First-principles data

We ran GW (G₀W₀@r2SCAN) on Ba2Ca2BiAsO in I4mm and found that its calculated E_gap is 1.28 eV.